{"formula": "B1 TaC (001)–FCC Ir (111) contact", "case": "stack given from the bottom upwards, 10:15 matched surface cells, coherency strain up to 1.9%, azimuthal misorientation 4° between successive crystals' close-packed rows", "xc": "PBEsol + SOC + Landauer transport", "remark": "the same calculation in r2SCAN missed its lab check on sharp joins of pure metals; an idealized interface", "AR [fΩ m²]": 1.57, "average reflection probability for electrons incident from the lower TaC [%]": 55.2, "⟨R⟩ for electrons impinging from the top Ir lead [%]": 76.4, "Landauer conductance per unit cross-sectional area [×10¹⁵ S/m²]": 0.4194}
{"formula": "wurtzite AlN with Ca on 16.7% of the cation sites and Ti on 16.7% of the cation sites", "case": "(0001) film at +1% biaxial strain, one quasi-random Al32Ca8Ti8N48 cell", "xc": "DFT (LDA)", "remark": "not checked against measurements", "κ_⊥ (static, perpendicular to c, fixed strain)": 10.80, "static dielectric constant along c at fixed strain": 13.44}
{"formula": "gaseous GeCl2I2", "case": "name: dichlorodiiodogermane", "xc": "B2GP-PLYP-D3(BJ)//ωB97X-D3(BJ)", "remark": "not checked against measurements", "adiabatic ionization energy [eV]": 9.50, "adiabatic electron affinity E_ea [eV]": 2.38}
{"formula": "interstitial O2 molecule in amorphous In-Ga-Zn oxide (In:Ga:Zn = 3:1:1)", "case": "void-edge site that at charge 0 holds end-on triplet O2, distal O not bonded to a metal, proximal O 2.61 Å from In, E_F at the conduction band bottom, measured against gas-phase O2", "xc": "DFT-r2SCAN", "remark": "a learned potential made the glass; not checked against measurements, and a related check on crystals missed; without dispersion; one site in one model", "E^f (q = 0) [eV]": 0.82, "E^f (q = -2) [eV]": 0.84}
{"formula": "amorphous SiO2 with a surface F coverage of 4.1 nm⁻²", "case": "etch step (*O)SiF3 + CF4(g) → *OCF3 + SiF4(g) (CF4 breaking the last Si-O back bond; once the site has reacted with 1 HF), initial d(Si-F) = 1.56, 1.57, 1.57 Å and d(Si-O) = 1.61 Å at the reacting Si, 1.61 Å bond broken, cell area 1.45 nm²", "xc": "r2SCAN+rVV10", "remark": "this method missed its lab check on barriers; one patch of a glass that a learned potential made; one site of one small amorphous model; the surface is metastable, as it has a lower form", "activation energy from the adsorbed state [eV]": 2.95, "relative TS energy (separated reactants = 0) [eV]": 2.74, "transition-state energy relative to the adsorbed products [eV]": 3.14, "overall activation barrier including desorption (largest uphill energy difference from any state to a later one) [eV]": 2.95}
{"formula": "gaseous V(NH2)4⁻", "case": "triplet, anion of: tetraamidovanadium", "xc": "PBE0-D3(BJ)//ωB97X-D3(BJ)", "remark": "the singlet is spin-contaminated, so the true gap is probably about twice this", "singlet–triplet electronic energy gap (E_S − E_T) [eV]": 0.53}
{"formula": "MoO2Br adsorbed on Mo(110)", "xc": "detailed balance with unit sticking on optB88-vdW//rev-vdW-DF2", "remark": "the same calculation in rev-vdW-DF2 missed its lab check on binding energies; some starts fell apart, so it may be short-lived", "lg(k_des/s⁻¹) at T = 200 °C": -40.0, "lg(k_des/s⁻¹) at T = 300 °C": -29.8, "lg(k_des/s⁻¹) at T = 400 °C": -22.6}
{"formula": "amorphous 5:1:6 indium-gallium-zinc oxide", "case": "In atom (bonded to 5 O; 3.82 Å from the defect) at an O vacancy holding one H (charge -1; as H on metal; the missing O was bonded to 2 In and 2 Zn; nearest metals Zn at 1.8 Å, In at 2.0 Å, Zn at 2.3 Å, In at 2.7 Å and In at 3.7 Å)", "xc": "HSE06 on r2SCAN geometries", "remark": "such values missed their lab check, which had only other elements; a learned potential made the glass; it may ionize in a larger cell; metals trap two of the electrons, and in HSE06 such forms are almost never as stable as charge +1", "C_Q (e²qQ/h) of ¹¹⁵In [MHz]": 221}
{"formula": "V_O near the a-HfO2/a-InGaZnO4 interface", "case": "0.5 Å into the amorphous InGaZnO4 from interface 2, total charge +1, reaction: H in the O vacancy → the vacancy + H on a nearby anion", "xc": "r2SCAN + harmonic transition-state theory", "remark": "one path at one site in one model; the products have a lower arrangement; only H's modes are counted; no tunnelling; not checked against measurements", "deuterium kinetic isotope effect (k_H/k_D) for the backward reaction at 125 °C": 4.0, "deuterium kinetic isotope effect (k_H/k_D) for the backward reaction at 400 °C": 2.4}
{"formula": "the gas-phase dissociative ionization e⁻ + CoCp2 → CoCp⁺ + Cp + 2 e⁻", "xc": "B2GP-PLYP-D3(BJ)//ωB97X-D3(BJ)", "remark": "not checked against measurements; a ground state's spin is unsure", "thermochemical reaction threshold ΔE(0 K) [eV]": 10.72}
{"formula": "CH3N(CH3)CH2CN(CH2)CH3 adsorbed on Al/Co-terminated CoAl(110)", "xc": "rev-vdW-DF2", "remark": "this method missed its lab check", "reaction energy to form it from the gases CH4, NH3 and H2 [eV]": 5.25}
{"formula": "clean Si(001)-2×1, strained by +3.0% in its plane", "case": "reaction 2 P (top layer) → P2(g) + a dimer vacancy (desorption of a group V dimer) at the two atoms of one dimer (bare P and bare P), 2.51 nm² cell", "xc": "RPBE//r2SCAN+rVV10", "remark": "not checked against measurements; no saddle was found", "activation energy from the start of the reaction path [eV]": 3.84, "overall barrier height, largest energy difference between any state and a later, higher one, counting desorption [eV]": 4.01}
{"formula": "InGaZnO4 quenched into the amorphous state at 3 K ps⁻¹", "case": "O atom (bonded to 1 In and 2 Ga; 2.91 Å from the defect) at interstitial H (charge -1; as H on metal; nearest metals Zn at 1.6 Å, Zn at 1.8 Å, Ga at 2.8 Å, Ga at 3.0 Å and In at 3.1 Å)", "xc": "DFT-r2SCAN", "remark": "such values missed their lab check; a learned potential made the glass; usually not the lowest form at this charge", "¹⁷O C_Q [MHz]": 3.96, "asymmetry parameter η of the electric field gradient tensor": 0.26}
{"formula": "reactant complex of the gas-phase protolysis WH2Cp2 + CH3OH → WH2(CH3O)Cp + CpH", "case": "spin-zero state", "xc": "ωB97X-D3(BJ)", "d(H–C) for the bond formed by the reaction [Å]": 2.64, "hydrogen-carbon bond order from Mayer analysis for the bond that the reaction forms": 0.00}
{"formula": "monoclinic (P21/c) Hf0.5Zr0.5O2 with Gd on 12.5% of the cation sites and compensating vacancies on 3.12% of the O sites", "case": "clamped to the polar phase's (111) plane at +2% biaxial strain, in its own lowest orientation, one quasi-random Hf14Zr14Gd4O62 cell", "xc": "r2SCAN+rVV10", "effective coordination number around O": 3.3, "average bond length of O [Å]": 2.137}
{"formula": "bare Pt(111) surface", "case": "C atom (in C10H9Ru; bonded to H, 2 C and Ru; one of 9 alike) of the adsorbed product of the step RuCp2 → C10H9Ru* + H* (RuCp2 dissociates at a C-H bond of a ring), at a coverage of 0.94/nm²", "xc": "RPBE ΔSCF on r2SCAN+rVV10 geometries", "remark": "its lab check passed, but had no case like this; the program warned about the relaxation's electronic state; the product may have lower forms; a charge-transfer final state, so the main line may lie higher", "binding energy E_b of the carbon 1s level with respect to the Fermi energy after calibration to one experimental line [eV]": 284.84}
{"formula": "Ti3Ni4", "sg": "R-3", "case": "r2SCAN structure", "xc": "HSE06 + Boltzmann transport with a constant mean free path", "remark": "not checked against measurements", "orbital MR (B ⊥ I, Bλ = 100 T nm, three-axis average) [%]": 2.7, "orbital MR (B ⊥ I, Bλ = 1000 T nm, three-axis average) [%]": 58, "orbital contribution to the longitudinal magnetoresistance at Bλ = 100 T nm, averaged over x, y and z [%]": 1.5, "orbital contribution to the longitudinal magnetoresistance at Bλ = 1000 T nm, averaged over x, y and z [%]": 29}
{"formula": "gaseous RhCp(C4H6)", "case": "name: (butadiene)(cyclopentadienyl)rhodium", "xc": "B2GP-PLYP-D3(BJ)//ωB97X-D3(BJ)", "remark": "not checked against measurements; the ion is at best metastable", "adiabatic electron affinity E_ea [eV]": -0.43, "anion vertical electron detachment energy (VEDE) [eV]": 0.47}
{"formula": "SiCl2F2 adsorbed on Si-terminated TaSi2(10-12)", "xc": "detailed balance with unit sticking on rev-vdW-DF2", "remark": "this method missed its lab check on binding energies", "lg(k_des/s⁻¹) at T = 200 °C": 13.1, "lg(k_des/s⁻¹) at T = 300 °C": 13.5, "lg(k_des/s⁻¹) at T = 400 °C": 13.8}
{"formula": "single La interstitial in amorphous SiOₓ, x = 1.5", "case": "q = +1 e, averaged over the simulation cells", "xc": "DD-PBE0 on r2SCAN geometries", "remark": "not checked against measurements; the glass is a bond-switching model; may be too low, as a lower state was found", "E_m (10 Å, from lowest-energy site) [eV]": 2.15}
{"formula": "the gas-phase reaction MgCp2(SMe2) → MgCp2 + Me2S", "xc": "PBE0-D3(BJ)", "remark": "not checked against measurements", "ΔH_diss(298 K) of the bond [kJ mol⁻¹]": 17.1, "reaction entropy change at 298 K, 1 bar [J/(mol K)]": 146}
{"formula": "reaction SiH3Cl* → SiH2Cl* + H* on Ru/Si-terminated CsCl-type RuSi(110)", "xc": "optB88-vdW//rev-vdW-DF2", "remark": "not checked against measurements", "Δ_rE for separately adsorbed species [eV]": -0.04}
{"formula": "O-vacancy defect near the interface between Al2O3 and Al0.25Ga0.75N(0001)", "case": "amorphous Al2O3 on Al0.25Ga0.75N(0001) (Ga face), interface no. 1, 3.0 Å from the interface into the Al2O3, site with 4 Al nearest neighbours", "xc": "DFT-HSE06", "remark": "one site in one model; a lower structure may be missing; this method missed its lab check", "vertical charge transition level above the Al0.25Ga0.75N VBM (charge +1 → +2) [eV]": 1.60, "relaxation energy after the vertical transition from charge +1 to +2 [eV]": 1.62, "configuration coordinate displacement ΔQ for the +2/+1 transition [amu^½ Å]": 3.4}
{"formula": "gas-phase ion-pair formation e⁻ + AsMe2Ph → AsMe2⁺ + Ph⁻ + e⁻", "xc": "PBE0-D3(BJ)//ωB97X-D3(BJ)", "remark": "not checked against measurements", "thermochemical reaction threshold ΔE(0 K) [eV]": 10.08}
{"formula": "EI fragmentation OsI + e⁻ → I⁺ + Os + 2e⁻ in the gas phase", "xc": "PBE0-D3(BJ)//ωB97X-D3(BJ)", "remark": "not checked against measurements; includes a large, rough spin-orbit shift", "thermochemical reaction threshold ΔE(0 K) [eV]": 12.94}
{"formula": "NiF2(110) facet", "case": "reaction Ni* + 2 F* + Hhfac(g) → Ni vacancy + NiF(hfac)(g) + HF(g) at a top Ni atom (originally bonded to 5 F), 1.20 nm^2 surface supercell", "xc": "HSE06-D3(BJ)//r2SCAN+rVV10", "remark": "r2SCAN+rVV10 missed its lab check on which materials etch", "overall reaction energy per removed atom [eV]": 4.37}
{"formula": "Ga vacancy with 2 added H near the amorphous Al2O3/amorphous InGa3Zn2O8 interface", "case": "2.2 Å into the a-InGa3Zn2O8 from interface 1", "xc": "DFT-HSE06", "remark": "one site in one model; not checked against measurements", "binding energy against dissociation into 2 free H atoms (positive = bound), at E_F = E_V of amorphous InGa3Zn2O8 [eV]": 10.29}
{"formula": "short-circuited SrIrO3/BaTiO3/SrIrO3 (001) capacitor with a tetragonal P4mm film and SrO-terminated electrodes", "case": "17 cation planes thick, ending in TiO2, cubic perovskite SrIrO3 strained to fit the film, abrupt single-domain model, planes counted from the interface that the polarization points away from", "xc": "r2SCAN+rVV10", "remark": "not checked against measurements", "layer-averaged cation Bader charge (cation layer 7) [e]": 2.30, "layer-averaged cation Bader charge (cation layer 8) [e]": 1.56, "layer-averaged cation Bader charge (cation layer 9) [e]": 2.30, "layer-averaged cation Bader charge (cation layer 10) [e]": 1.56, "layer-averaged cation Bader charge (cation layer 11) [e]": 2.30, "layer-averaged cation Bader charge (cation layer 12) [e]": 1.56}
{"formula": "single In-for-Si substitution in the top atomic layer of the Si-terminated (112) facet of tetragonal-phase MoSi2", "xc": "r2SCAN+rVV10 on rescaled rev-vdW-DF2 geometries", "remark": "the same calculation in rev-vdW-DF2 missed its lab check on pure metals", "substitutional impurity formation energy (μ_In set by gaseous InH3 minus 3/2 H2, μ_Si by bulk solid Si) [eV]": -2.16, "segregation energy relative to the equivalent site 4.4 Å below the surface (negative if this site is favored) [eV]": -2.30}
{"formula": "Zn-substituted GaN (P63mc, Ga-site dopant fraction 6.25%, dopant concentration 2.7×10²¹ cm⁻³)", "case": "periodic dopants in charge state q = 0, undoped lattice parameters from r2SCAN, w/o SOC", "xc": "TASK on r2SCAN geometries", "remark": "the same calculation in HSE06 missed its lab check", "theoretical energy gap change of the dopant-free host with an equal number of holes in a homogeneous neutralizing background [eV]": 0.077, "blue shift of the absorption edge of the undoped host at the same hole concentration in jellium [eV]": 0.566, "optical effective mass of the undoped host with the same number of holes in a jellium background [m₀]": 1.40, "bare plasma frequency ω_p of the pristine host at equal hole density in a uniform neutralising background [eV]": 1.64}
{"formula": "copper", "case": "Si–vacancy pair (V_Cu–Si_Cu), ground-state configuration along the migration path", "xc": "DFT-r2SCAN", "remark": "a rival form or path lies close; the same calculation in PBEsol missed its lab check", "P_min, lowest principal value of the elastic dipole tensor P_ij (P > 0 for expansion) [eV]": -4.3, "median of the three elastic dipole tensor eigenvalues (positive when the crystal tends to expand) [eV]": -3.9, "elastic dipole tensor, max. principal value (> 0 for expansion) [eV]": -3.1}
{"formula": "α-Al2O3 (0001) (hydroxylated, bridging OH: 15.3 nm⁻²)", "case": "O atom (in C2F3O2; bonded to C; accepting an H bond from O) of the adsorbed product of the step OH* + CF3COOH → O2CCF3* + H2O, at a coverage of 0.73/nm²", "xc": "r2SCAN ΔSCF on r2SCAN+rVV10 geometries", "remark": "its lab check passed, but had no case like this; the product may have lower forms", "O 1s initial-state shift vs. the substrate line [eV]": 1.58}